amorphous InGaZnO4 (cooled at 270 K/ps), O atom (bonded to 2 In and 1 Ga; 2.20 Å from the defect) at interstitial H (charge +1; as a hydroxyl; nearest metals Ga at 2.6 Å, Zn at 2.7 Å, In at 2.7 Å, In at 3.0 Å and In at 3.0 Å)
functional: HSE06 on r²SCAN geometries
remark: such values missed their lab check; a learned potential made the glass; includes a lasting rearrangement of the glass
C_Q(¹⁷O): 4.95 MHz